crystal & symmetry & method & result \\
\hline
ScCoP & Pnma & r2SCAN meta-GGA & highest magnetic moment on any atom 0.99 Bohr magnetons; magnetisation μ$_{0M}$ 0.25 T; magnitude of the spin polarization at the Fermi level 13 %; FM stabilisation energy against the most favourable competing order 29 meV per magnetic atom \\
KAlTe2 & I4/mcm & B3LYP & high-frequency dielectric constant 5.04; min ω$_{opt}$(Γ) 51 cm⁻¹; highest optical phonon frequency for q → 0 including the nonanalytic term 340 cm⁻¹ \\
Ca3UO6 & R-3 & HSE06 hybrid DFT & theoretical direct band gap 4.17 eV; theoretical band gap including spin-orbit coupling 3.81 eV \\
lanthanum yttrium scandium oxide (LaY$_3$Sc$_4$O$_{12}$) & Pm & Boltzmann equation in r2SCAN & wave-like tunneling fraction of the lattice thermal conductivity at room temperature from the Boltzmann transport equation with r2SCAN 20.32 %; ratio of largest to smallest principal lattice thermal conductivity at room temperature from the phonon Boltzmann equation at the r²SCAN level 1.17; lattice thermal conductivity along the least conductive direction at room temperature (BTE, r2SCAN) 2.71 W/mK; average phonon broadening relative to mode frequency at room temperature from the BTE with the r2SCAN functional 3.47 %; r2SCAN direction-averaged lattice thermal conductivity κ$_L$ at room temperature 2.97 W/mK \\